HSE06 run on Ba4SiGe [R-3m] finished: calculated band gap = 0.37 eV
r2SCAN run on Nb2WAlC2 [P63mc], neutral C vacancy (next to 6 Nb), 48-atom cell finished: mean outward shift of the defect site's first shell of neighbours = -0.001 Å, largest shift of a host atom = 0.063 Å
vdW-DF3-opt1 run on PdW15 [R-3m], close pair (remark: doubtful: it includes the strain energy of another functional's geometry) finished: interaction energy of the pair (negative for attraction) = -0.593 eV
PBEsol run on strontium cerium iridium oxide (Sr2CeIrO6) [P2_1/c], neutral vacancy on the Ce sublattice (V_Ce), simulation box of 40 atoms (remark: doubtful: differences from other cells or methods may come from unequal k-meshes, smearings or other settings) finished: largest spin moment on one atom = 0.714 μB
PBEsol+DMFT run on lead manganese iodide (PbMn2I6) [C2/m], neutral vacancy on the I sublattice (V_I) (next to 1 Mn and 2 Pb), simulation box of 36 atoms finished: largest lasting moment of a d shell in the paramagnet = 4.883 μB, largest instantaneous moment of a d shell = 4.894 μB
PET-OMAD-S (machine-learned potential) run on Ti-Rh-Al compound TiRh2Al3 [P4/mmm] (remark: without LO-TO splitting) finished: highest zone-center phonon = 376 cm⁻¹
PBEsol run on Pd-Au-In compound Pd2AuIn [P4/mmm], neutral H interstitial (H_i), 32-atom cell, chemical potentials of the pure elements finished: formation energy = 0.06 eV
SevenNet-l3i5 (machine-learned potential) run on Sc3AlTe6 [R-3] finished: elastic Debye temperature = 205.6 K